Calculated properties

Rh2Ga9 in No. 7 / r²SCAN / 4d-projected electron count per Rh site in the occupied bands 8.3 / rhodium 4d band centre (filled states only, Fermi level at zero) -3.32 eV / 4s-projected electron count per Ga site in the occupied bands 1.1 / gallium 4s band centre (filled states only, Fermi level at zero) -6.36 eV / 4p-projected electron count per Ga site in the occupied bands 1.9 / gallium 4p band centre (filled states only, Fermi level at zero) -4.20 eV
Ba2Pd3AgSb4 in No. 115 / r2SCAN+rVV10 / 5p-projected electron count per Ba site in the occupied bands 6.0 / barium 5p band centre (filled states only, Fermi level at zero) -13.44 eV / 4d-projected electron count per Pd site in the occupied bands 9.4 / palladium 4d band centre (filled states only, Fermi level at zero) -3.13 eV / 4d-projected electron count per Ag site in the occupied bands 9.8 / silver 4d band centre (filled states only, Fermi level at zero) -5.06 eV
Mg5Au4In in No. 123 / r²SCAN / 5d-projected electron count per Au site in the occupied bands 9.8 / gold 5d band centre (filled states only, Fermi level at zero) -5.12 eV / 5s-projected electron count per In site in the occupied bands 1.5 / indium 5s band centre (filled states only, Fermi level at zero) -5.44 eV / 5p-projected electron count per In site in the occupied bands 2.8 / indium 5p band centre (filled states only, Fermi level at zero) -2.99 eV
Nb3V2Ru in No. 65 / r²SCAN / 4d-projected electron count per Nb site in the occupied bands 4.3 / niobium 4d band centre (filled states only, Fermi level at zero) -2.17 eV / 3d-projected electron count per V site in the occupied bands 3.9 / vanadium 3d band centre (filled states only, Fermi level at zero) -1.31 eV / 4d-projected electron count per Ru site in the occupied bands 7.2 / ruthenium 4d band centre (filled states only, Fermi level at zero) -3.08 eV
PbCd2ZnF8 in No. 10 / r²SCAN / 6s-projected electron count per Pb site in the occupied bands 1.9 / occupied Pb 6s band centre relative to the VBM -4.39 eV / 6p-projected electron count per Pb site in the occupied bands 0.6 / occupied Pb 6p band centre relative to the VBM -3.48 eV / 4d-projected electron count per Cd site in the occupied bands 10 / occupied Cd 4d band centre relative to the VBM -5.92 eV
Ag4Au4In3 in Immm / r²SCAN / 4d-projected electron count per Ag site in the occupied bands 9.8 / silver 4d band centre (filled states only, Fermi level at zero) -4.87 eV / 5d-projected electron count per Au site in the occupied bands 9.7 / gold 5d band centre (filled states only, Fermi level at zero) -4.71 eV / 5s-projected electron count per In site in the occupied bands 1.3 / indium 5s band centre (filled states only, Fermi level at zero) -5.81 eV
trechmannite (AgAsS2) / r²SCAN / 4d-projected electron count per Ag site in the occupied bands 9.9 / occupied Ag 4d band centre relative to the VBM -2.98 eV / 4s-projected electron count per As site in the occupied bands 1.8 / occupied As 4s band centre relative to the VBM -10.54 eV / 4p-projected electron count per As site in the occupied bands 2.8 / 3p-projected electron count per S site in the occupied bands 4.6
Ca6CuAu3 in P21/m / r²SCAN / 3d-projected electron count per Cu site in the occupied bands 9.9 / copper 3d band centre (filled states only, Fermi level at zero) -2.85 eV / 5d-projected electron count per Au site in the occupied bands 9.9 / gold 5d band centre (filled states only, Fermi level at zero) -4.90 eV
TlMn2SbCl8 in No. 12 / r2SCAN+U+rVV10 / 6s-projected electron count per Tl site in the occupied bands 2.0 / occupied Tl 6s band centre relative to the VBM -2.90 eV / 6p-projected electron count per Tl site in the occupied bands 0.8 / 3d-projected electron count per Mn site in the occupied bands 5.2 / occupied Mn 3d band centre relative to the VBM -3.01 eV / 5s-projected electron count per Sb site in the occupied bands 2.0
Cs3Ag2SrBr9 in No. 164 / r2SCAN+rVV10 / 5p-projected electron count per Cs site in the occupied bands 6.0 / cesium 5p band centre (filled states only, Fermi level at zero) -7.24 eV / 4d-projected electron count per Ag site in the occupied bands 9.6 / silver 4d band centre (filled states only, Fermi level at zero) -3.69 eV / 4p-projected electron count per Br site in the occupied bands 5.6 / bromine 4p band centre (filled states only, Fermi level at zero) -1.86 eV
Ti3PdAl2 in No. 65 / r²SCAN / 3d-projected electron count per Ti site in the occupied bands 2.9 / titanium 3d band centre (filled states only, Fermi level at zero) -1.65 eV / 4d-projected electron count per Pd site in the occupied bands 9.2 / palladium 4d band centre (filled states only, Fermi level at zero) -3.84 eV / 3p-projected electron count per Al site in the occupied bands 2.5 / aluminum 3p band centre (filled states only, Fermi level at zero) -2.90 eV
GdCrOS2 in No. 12 / r²SCAN / 5d-projected electron count per Gd site in the occupied bands 1.3 / occupied Gd 5d band centre relative to the VBM -3.93 eV / 4f-projected electron count per Gd site in the occupied bands 7.1 / occupied Gd 4f band centre relative to the VBM -4.64 eV / 3d-projected electron count per Cr site in the occupied bands 4.4 / occupied Cr 3d band centre relative to the VBM -2.52 eV